Calculated properties

At the PBEsol on HSE06 geometries level, a Zr-for-Hf substitution neighboring a Ti-for-Hf substitution in monoclinic HfO2 (space group P21/c) (charge -2, spin 1, about C1 symmetry, nucleus: O with 3 Hf at 2.10 to 2.19 Å and 1 Ti at 2.25 Å, 2.25 Å from the atom with the most spin) (remark: the sign means little, as η is near 1) shows an electric quadrupole interaction constant eQV_zz/h of O-17 of -0.53 MHz.
According to r2SCAN on HSE06 geometries, H at an interstitial site neighboring a F-for-O substitution in theta-Al2O3 (charge +1, spin 1/2, on the O site with 3 Al at a mean 1.83 Å, about C1 symmetry, nucleus: O with 4 Al at 1.82 to 2.02 Å, 2.3 Å from the atom with the most spin) (remark: this charge is never the stable one) has an electric quadrupole interaction constant eQV_zz/h of O-17 of -1.01 MHz and an integrated spin magnetization in the atom's Voronoi volume of 0.021 electrons.
According to r2SCAN on HSE06 geometries, H at an interstitial site neighboring a La-for-Hf substitution in tetragonal HfSiO4 (space group I41/amd) (charge +1, spin 1/2, about C1 symmetry, nucleus: O with 1 Si at 1.66 Å and 2 Hf at 2.19 to 2.30 Å, 2.24 Å from the atom with the most spin) (remark: the defect's images may have set the spin's place; the sign means little, as η is near 1) has an electric quadrupole interaction constant eQV_zz/h of O-17 of 3.98 MHz.
At the r2SCAN on HSE06 geometries level, a vacant In site neighboring a N-for-O substitution in monoclinic ZnGaInO4 (space group P2/m) (Ga and Zn ordered in rows, charge +1, spin 1/2, on the In site with 6 O at a mean 2.19 Å and the O site with 1 Ga and 3 In at a mean 2.15 Å, about C1 symmetry, nucleus: O with 1 N at 1.37 Å and 2 In at 2.21 to 2.26 Å, 1.37 Å from the atom with the most spin) shows an electric quadrupole interaction constant eQV_zz/h of O-17 of -10.7 MHz and an integrated spin magnetization in the atom's Voronoi volume of 0.136 electrons.
At the r2SCAN on HSE06 geometries level, an Y-for-Ti substitution neighboring a F-for-O substitution in anatase TiO2 (charge +1, spin 1/2, about C2v symmetry, nucleus: O with 2 Ti at 2.13 to 2.14 Å and 1 Y at 2.33 Å, with the most spin) (remark: a lower, rearranged state exists) shows an electric quadrupole interaction constant eQV_zz/h of O-17 of -13.7 MHz and an integrated spin magnetization in the atom's Voronoi volume of 0.842 electrons.
According to r2SCAN on HSE06 geometries, a Na-for-Zn substitution neighboring a N-for-O substitution in ZnO (charge +2, spin 1, about C1 symmetry, nucleus: O with 4 Zn at 1.92 to 1.98 Å, 2.96 Å from the atom with the most spin) has an electric quadrupole interaction constant eQV_zz/h of O-17 of -0.78 MHz and an integrated spin magnetization in the atom's Voronoi volume of 0.020 electrons.
According to r2SCAN on HSE06 geometries, Li at an interstitial site neighboring a Ca-for-Ga substitution in beta-Ga2O3 (charge +1, spin 1/2, on the Ga site with 6 O at a mean 2.00 Å, about C1 symmetry, nucleus: O with 3 Ga at 1.86 to 1.95 Å, 2.77 Å from the atom with the most spin) has an electric quadrupole interaction constant eQV_zz/h of O-17 of 6.26 MHz and an integrated spin magnetization in the atom's Voronoi volume of 0.055 electrons.
According to r2SCAN on HSE06 geometries, an Al-for-Ge substitution neighboring an Al-for-Ge substitution in rutile GeO2 (charge -1, spin 1/2, about Cs symmetry, nucleus: O with 3 Ge at 1.89 to 1.90 Å, 2.66 Å from the atom with the most spin, mean of 2 alike) has an electric quadrupole interaction constant eQV_zz/h of O-17 of 7.33 MHz and an integrated spin magnetization in the atom's Voronoi volume of 0.026 electrons.
According to r2SCAN on HSE06 geometries, S on O's site next to S on O's site in α-quartz SiO2 (space group P3221) (charge +1, spin 1/2, about C2 symmetry, nucleus: O with 2 Si at 1.60 to 1.63 Å, 3.06 Å from the atom with the most spin, mean of 2 alike) has an electric quadrupole interaction constant eQV_zz/h of O-17 of -4.96 MHz and an integrated spin magnetization in the atom's Voronoi volume of 0.008 electrons.
According to r2SCAN on HSE06 geometries, a Rh-for-Hf substitution in ordered Hf0.5Zr0.5O2 (space group Pc) (polar orthorhombic phase, Hf and Zr in alternate (001) planes, charge -2, spin 1/2, about C1 symmetry, nucleus: O with 1 Hf at 2.03 Å and 2 Zr at 2.03 to 2.12 Å, 2.83 Å from the atom with the most spin) has an electric quadrupole interaction constant eQV_zz/h of O-17 of 0.88 MHz and an integrated spin magnetization in the atom's Voronoi volume of 0.015 electrons.
At the r2SCAN on HSE06 geometries level, a vanadium-for-Si substitution in sinoite (Si2N2O) (charge -1, spin 1, about C1 symmetry, nucleus: O with 1 Si at 1.59 Å and 1 V at 1.81 Å, 1.81 Å from the atom with the most spin) shows an electric quadrupole interaction constant eQV_zz/h of O-17 of -2.38 MHz and an integrated spin magnetization in the atom's Voronoi volume of 0.024 electrons.
According to r2SCAN on HSE06 geometries, a Hg-for-In substitution in bixbyite In2O3 (charge 0, spin 1/2, on the In site with 6 O at a mean 2.19 Å, about C2 symmetry, nucleus: O with 1 Hg at 2.13 Å and 3 In at 2.19 to 2.23 Å, with the most spin, mean of 2 alike) has an electric quadrupole interaction constant eQV_zz/h of O-17 of -5.08 MHz and an integrated spin magnetization in the atom's Voronoi volume of 0.197 electrons.